Calculated properties

Ba₂ScBiO₂Te₃ [No. 8]
functional: DFT (PBEsol)
CBM effective mass: 0.67 m₀